Calculated properties

When Rb$_{8}$Ge$_{4}$Sb$_{4}$O$_{3}$S$_{13}$I$_{4}$ in P1 is calculated with r2SCAN+rVV10 with the gap of HSE06, with independent particles, the film extinction coefficient at 193 nm is 1.19 and the index of refraction of the film at 193 nm is 2.28.

When Ga$_{2}$GeO$_{5}$ in P2/m is calculated with r2SCAN meta-GGA, the bulk modulus B$_{0}$ is 186 GPa.

We ran rev-vdW-DF2 on Sn$_{3}$Te$_{4}$ in R-3m and found that its volume is 32.2 Å³/atom.

We ran r2SCAN+U on Cu3VO6 in Cmc21 and found that its min. optical phonon freq. is 47 cm^-1.

When Cs$_{6}$K$_{4}$Pd$_{3}$Pt$_{2}$C$_{10}$ in Cm is calculated with HSE06 hybrid DFT, the calculated min. direct gap is 2.20 eV and the calculated band-gap energy (incl. SOC) is 2.02 eV.

We ran phonons alone in r2SCAN, at 300 K on Sc$_{5}$ZrN$_{6}$ in C2/m and found that its electron MFP at room temperature from r²SCAN is 19.8 nm.

When ZrSc₂NaO₂N₂ in R-3m is calculated with r2SCAN+rVV10, the net magnetization is 0.00 μB per atom.

We ran r2SCAN meta-GGA on Ta2B in I4/m and found that its bulk modulus B$_{0}$ is 258 GPa.

When α-Ti$_{3}$SiC$_{2}$ is calculated with phonons alone in r2SCAN, at 300 K, the electron MFP at room temperature from r²SCAN is 9.1 nm.

We ran r2SCAN meta-GGA on Ba$_{2}$PbTiO$_{6}$ in Amm2 and found that its volume is 14.6 Å³/atom.

When Pt$_{2}$TiO$_{6}$ in Pnn2 is calculated with Boltzmann equation in r2SCAN, the ratio of coherence conductivity κ$_{c}$ to total lattice thermal conductivity κ$_{L}$ at room temperature (BTE with the r2SCAN functional) is 3.10 %, the ratio of maximum to minimum directional lattice thermal conductivity at room temperature from the Boltzmann transport equation with the r2SCAN functional is 3.80, the lattice thermal conductivity along the least conductive direction at room temperature (BTE, r2SCAN) is 8.61 W/(m K), the average relative linewidth ⟨Γ/ω⟩ at room temperature from the r2SCAN phonon Boltzmann equation is 2.26 % and the κ$_{l}$,avg (300 K, phonon BTE, r2SCAN) is 17.52 W/(m K).

When AlZr$_{6}$N$_{8}$ in Fm-3m is calculated with r2SCAN, from the optical spectrum, the Drude plasma frequency is 5.46 eV.

We ran r2SCAN, averaged at 300 K, over all directions on theta-Al$_{2}$O$_{3}$ and found that its average hole effective mass is 3.22 m_0.

We ran r2SCAN+U on VO$_{2}$ in Pbca and found that its calculated min. direct gap is 0.35 eV.

When ZnGaSbTe in R3m is calculated with G0W0 from r2SCAN (with r2SCAN's spin-orbit coupling added), the calculated smallest direct gap from G0W0 with spin-orbit coupling is 1.22 eV and the calculated G0W0+SOC direct–fundamental gap difference is 0.00 eV.

We ran phonons at Γ and the response to a field (r2SCAN) on BaSnS3 in Pnma (temperature: 900, bands: hse06, carriers: holes, doping: 19) and found that its ε$_{s}$ (AMSET input) is 16.3 and its effective polar phonon energy is 30 meV.